DFT results

[DD-r2SCANH with spin-orbit coupling] ZnBeSi2N4 (I-4): calculated bandgap energy = 5.64 eV
[hybrid DFT (HSE06)] Rb2(SeH)I (R3m): calculated bandgap energy = 4.17 eV
[DFT (r2SCAN)] YPdCu2AuPb (Cm): calculated bandgap energy = 0.00 eV
[hybrid DFT (HSE06)] LaInN2 (R-3m): calculated bandgap energy = 1.95 eV
[hybrid DFT (HSE06)] Zn2BeSe2Br2 (P-4m2): calculated bandgap energy = 3.56 eV
[DD-r2SCANH with spin-orbit coupling] BaGe2B6 (R3m): calculated bandgap energy = 2.92 eV
[DD-RSH-CAM with spin-orbit coupling] ordered ZnHf0.5Ti0.5N2 (Pc): calculated bandgap energy = 2.95 eV
[hybrid DFT (HSE06)] IrPTe (Pca2_1): calculated bandgap energy = 1.39 eV
[an optimally tuned hybrid with spin-orbit coupling] La2O2Te (I4/mmm): calculated bandgap energy = 3.06 eV
[hybrid DFT (HSE06)] ordered Ba3Sr1.5Ca0.5Ge2N6 (P1): calculated bandgap energy = 2.50 eV
[hybrid DFT (HSE06)] KN3H (P1): calculated bandgap energy = 4.36 eV
[DFT (r2SCAN)] InGaMoO6 (P321): calculated bandgap energy = 2.41 eV
[r2SCANh] Li2CaTe2 (P-3m1): calculated bandgap energy = 3.35 eV
[hybrid DFT (HSE06)] BaB2C8 (Cc): calculated bandgap energy = 0.66 eV
[hybrid DFT (HSE06)] RaTiO3 (R3m): calculated bandgap energy = 4.41 eV
[hybrid DFT (HSE06)] Cu2HgGeSeS3 (Cm): calculated bandgap energy = 0.97 eV
[hybrid DFT (HSE06)] Na2ZnGeO4 (Pmn2_1): calculated bandgap energy = 4.19 eV
[hybrid DFT (HSE06)] LiAgSc2S4 (Imma): calculated bandgap energy = 2.02 eV
[hybrid DFT (HSE06)] MgZn2N2 (Pmma): calculated bandgap energy = 0.91 eV
[DFT (r2SCAN)] Li2Zr4N5 (P-3m1): calculated bandgap energy = 0.00 eV
[DD-RSH-CAM with spin-orbit coupling] ordered Cs2Te1.5S1.5 (P2_1): calculated bandgap energy = 2.26 eV
[hybrid DFT (HSE06)] Sr3Ca2Ge2N6 (C2/c): calculated bandgap energy = 2.80 eV
[hybrid DFT (HSE06)] Gd2YH3O3 (Imm2): calculated bandgap energy = 4.71 eV
[DD-RSH-CAM with spin-orbit coupling] AgMgBe2AlTe5 (C2): calculated bandgap energy = 2.74 eV